DFT results

Q: What does DFT (r2SCAN) give for B3 Ba3 Gd1 O9 (space group R-3, rhombohedral)?
A: The atomic volume is 15 Å3/atom.

Q: What does r2SCAN+rVV10 give for C40H28N2NiO6 (space group P-1, triclinic)?
A: The nearest-neighbour H–C distance is 1.08 Å, the nearest-neighbour C–O distance is 1.26 Å, the nearest-neighbour N–C distance is 1.34 Å, the closest C–C contact distance is 1.38 Å and the nearest-neighbour Ni–O distance is 2.04 Å.

Q: What does DFT (r2SCAN) give for the Fe-Rh-Pt compound FeRh2Pt8 (space group C2/m, monoclinic)?
A: The μ_0M is 0.53 T and the P(E_F) is 8 %.

Q: What does r2SCAN+rVV10 give for CeAu2Br6 (cerium gold bromide) (space group C2/c, monoclinic)?
A: The distance to the convex hull is 87 meV atom⁻¹, the cohesive energy (E_coh) is 3.28 eV per atom, the D_calc is 5.93 g/cm3 and the SOC-corrected formation energy is -0.947 eV per atom.